Crystal; Space group; System; Functional; Remark; Result
YGaAlN3; P3m1; -; PET-MAD-S 1.6+D3(BJ) (machine-learned potential); -; lowest zone-center optical phonon frequency (negative if imaginary) 103.2 cm^-1
Ga3Al3NAs5; Pmm2; +1.6% biaxial strain in the (001) plane; optB88-vdW; -; direction-averaged hole mass mh (harmonic mean) 0.470 m_e
K3ClBr2; P3m1; P3m1 order with 12% unlike pairs; HSE06@PBE; -; calculated Eg 5.51 eV
HfSi4Ge5; Cm; -; PET-OMat-S (machine-learned potential); without LO-TO splitting; maximum zone-center phonon frequency (no LO-TO splitting) 448 cm^-1
Si2CO6; C2; -; DFT-LDA; -; CBM effective mass 0.54 m_e
rhombohedral BiAlO3; -; -; r2SCAN meta-GGA; -; lowest zone-center optical phonon frequency (negative if imaginary) 76.57 cm^-1
MnPtNi6; P4/mmm; -; DFT (PBE); -; "N(E) within ~0.2 eV of EF 1.483 states/eV per atom; spin polarization near EF -34.44 %; largest single-site spin moment (m_max) 3.072 Bohr magnetons"
NiGa4; I4/mmm; -; r2SCAN meta-GGA; -; volume 16.7 Å^3/atom
NaCoZr2F11; C2/m; under uniaxial strain of -1% in the [010] direction; PET-OMat-S (machine-learned potential); -; "strain energy per atom 0.561 meV per atom; σ (uniaxial, tension positive) -1.240 GPa"
Ti2CoCu; P4/mmm; +1% (100) biaxial strain; DFT (PBE); -; magnetic moment per atom 0.11 μB/atom
Sn2GeSe3; P-3m1; -; DFT (PBE); -; E_f -0.36 eV atom⁻¹
TaInO2; P-6m2; -; DFT (PBE); -; "product of resistivity and electron mean free path in the ab plane 10.99 10⁻¹⁶ Ω m²; ρλ along the c-axis 130.4 10⁻¹⁶ Ω m²; Poisson's ratio from the Hill-averaged bulk and shear moduli 0.266; vL (polycrystal) 4.229 km/s; aggregate shear-wave velocity VS 2.389 km/s; Debye temperature from elastic wave velocities 325.4 K"